Computed values

isolated neutral Cu–Os diatomic system, zero of energy at infinitely separated atoms, lowest electronic state obtained
functional: scalar-relativistic r2SCAN
remark: not checked against measurements
V(r = 0.35 Å): 7748.8 eV
V(r = 0.4 Å): 5233.1 eV
V(r = 0.45 Å): 3663.3 eV
V(r = 0.5 Å): 2631.0 eV
V(r = 0.6 Å): 1395.9 eV
V(r = 0.7 Å): 753.9 eV

HCO* → CO* + H* on Al/Ni-terminated NiAl(110)
functional: harmonic transition-state theory on r2SCAN+rVV10//rev-vdW-DF2
remark: the same calculation in rev-vdW-DF2 missed its lab check on barriers
decadic logarithm of the forward rate coefficient in s⁻¹ at 200 °C: 5.2
decadic logarithm of the forward rate coefficient in s⁻¹ at 300 °C: 6.8
decadic logarithm of the forward rate coefficient in s⁻¹ at 400 °C: 7.9
log10(k_rev/s⁻¹) at 300 °C, per site at unit coverages: -0.6

amorphous In-Ga-Zn-O (In:Ga:Zn = 3:1:2), 12 O atoms (those within 4 Å of the defect) at an O vacancy holding one H (charge -1; as H on metal; the missing O was bonded to 2 In and 1 Ga; nearest metals In at 2.0 Å, In at 2.3 Å, Ga at 2.4 Å, Ga at 3.0 Å and Zn at 3.5 Å)
functional: r2SCAN
remark: not checked against measurements; a learned potential made the glass; metals trap two of the electrons, and in HSE06 such forms are almost never as stable as charge +1; without the cell's charged background, about 0.2 eV higher per unit of positive charge
mean initial-state O 1s core-level shift (CLS) in binding energy vs. the same atoms without the defect: -0.06 eV

amorphous In-Ga-Zn-O (In:Ga:Zn = 2:1:1), O atom (of a hydroxyl; neighbours Ga at 1.95 Å (which has 5 O), Ga at 1.99 Å (6 O), Zn at 2.38 Å (5 O); H at 0.973 Å; 0.97 Å from the defect) at an O vacancy holding two H (charge +2; as one H on metal and a hydroxyl; the missing O was bonded to 4 In; nearest metals In at 2.0 Å, In at 2.3 Å, In at 2.4 Å, In at 2.7 Å and In at 3.6 Å)
functional: r2SCAN ΔSCF
remark: a learned potential made the glass; without the cell's charged background, about 0.2 eV higher per unit of positive charge
XPS chemical shift ΔEb of the O 1s level relative to its mean in the defect-free film: 2.13 eV

decomposition of surface-bound CHCO to surface-bound CHC and oxygen adatom on Ni(111)
functional: harmonic transition-state theory on rev-vdW-DF2
remark: this method missed its lab check on barriers
decadic logarithm of the forward rate coefficient in s⁻¹ at 200 °C: -5.4
decadic logarithm of the forward rate coefficient in s⁻¹ at 300 °C: -2.2
decadic logarithm of the forward rate coefficient in s⁻¹ at 400 °C: 0.0
log10(k_rev/s⁻¹) at 300 °C, per site at unit coverages: -2.6

layered hexagonal GaN co-doped with 25 cat% Zn and 25 cat% Si, held flat, σ = 0, single SQS configuration, Ga24Zn12Si12N48
functional: r2SCAN+rVV10
remark: not checked against measurements
relative energy with respect to the wurtzite phase: 495.4 meV per formula unit

gas-phase reaction Hf(MeCp)2(CH3)2 + HOSiH2OSiH2OH → Hf(OSiH2OSiH2OH)(MeCp)(CH3)2 + MeCpH, path: direct proton transfer from the second OH; second reactant: a molecular model of a pair of neighbouring silanols; surface modeled: silica; MeCpH: 1-methylcyclopentadiene
functional: PBE0-D3(BJ)//ωB97X-D3(BJ)
remark: not checked against measurements; part of the path wasn't followed, so the barrier may be higher
ΔHTS (298 K, singlet, step 1 of 2, vs. separated reactants): 69.5 kJ mol⁻¹

unsupported (111) nanosheet comprising 4 cationic layers of orthorhombic Pca21-ZrO2, bulk P ∥ c, clean slab
functional: r2SCAN+rVV10
remark: not checked against measurements
avg. bond length (cation layer no. 1 from the +P surface): 2.112 Å
avg. bond length (cation layer no. 2 from the +P surface): 2.139 Å
avg. bond length (cation layer no. 3 from the +P surface): 2.143 Å
avg. bond length (cation layer no. 4 from the +P surface): 2.123 Å